First-principles data

Crystal, Symmetry, Theory, Remark, Result
AgAlS₄Zn₂, I4̄, AFQMC on the volume (with the RPA's size correction), -, volume by AFQMC 20.41 Å³ per atom; correction by AFQMC to the volume 0.2 %; bulk modulus by AFQMC 80.3 GPa
AgLiO, I4/mmm, AFQMC on the volume (with the RPA's size correction), -, bulk modulus by AFQMC 69.4 GPa; volume by AFQMC 13.38 Å³ per atom; correction by AFQMC to the volume 1.5 %
Ga₂Mn, P4/mmm, r2SCAN, -, volume 16.3 Å³ per atom
AgSe₆Ti₃, R3̄, PBEsol, -, shear modulus 28 GPa; Young's modulus 70 GPa
Ba₂NiZn, R3m, r2SCAN, -, bulk modulus 18 GPa
YMn2Ge2, I4/mmm, "r2SCAN with spin-orbit coupling, self-consistent", -, self-consistent anisotropy constant K in r2SCAN 0.60 MJ/m³; self-consistent anisotropy energy per magnetic atom in r2SCAN 0.171 meV
Hf₆RuSb₂, P6̄2m, r2SCAN, -, bulk modulus 133 GPa
H₆K₂LiMn, Fm3̄m, r2SCAN, not an altermagnet, spin polarisation of a current along its best direction 0.00 %; largest altermagnetic splitting 0.00 eV; mean altermagnetic splitting 0.000 eV
Ba₂MoO₅, P1, HSE06, -, energy of formation -2.57 eV per atom
CN₄Si₂, Aea2, HSE06, -, calculated least direct gap 5.82 eV
Nb₂S, P4/nmm, r2SCAN, -, net moment 0.00 μB per atom
Al2CS, R-3m, r2SCAN+rVV10, -, density 2.65 g/cm³; energy above competing phases -27 meV/atom; cohesive energy 5.30 eV/atom